Simulation summary

Calculations on the gas-phase dissociative electron attachment e⁻ + CH3CF3 → CH3CF2⁻ + F (parent molecule: 1,1,1-trifluoroethane) with r2SCAN-D4//ωB97X-D3(BJ) (remark: not checked against measurements) yield a thermochemical threshold energy at 0 K of 4.79 eV.